Calculations on a CsNdTe<sub>2</sub>(10-17) slab (R-3m) with r2SCAN+rVV10 yield a surface formation energy of 0.40 J/m².
With r²SCAN, we obtain for the (21-1) surface of GeSiB5 (P21/c) a surface formation energy of 2.30 J/m².